Simulation summary

When BrCl4K5 (C2/m) is calculated with r2SCAN+rVV10, the compression modulus is 20 GPa. When VCoNi6 (Amm2) is calculated with DFT-r2SCAN, the compression modulus is 217 GPa. We ran DFT-r2SCAN on NbO4Sc (Pnc2) and found that its compression modulus is 168 GPa. We ran r2SCAN+U on perovskite NiO3Yb (P21/c) and found that its compression modulus is 195 GPa. We ran DFT-r2SCAN on Mg2Ni3Sn2 (R3m) and found that its compression modulus is 106 GPa. When GaLa2Sb4 (P-4m2) is calculated with r2SCAN+rVV10, the compression modulus is 59 GPa. When CaMnB2O5 (P21/c) is calculated with r2SCAN+U, the compression modulus is 105 GPa. We ran DFT-r2SCAN on SrCaZn2Sn2 (P-3m1) and found that its compression modulus is 45 GPa.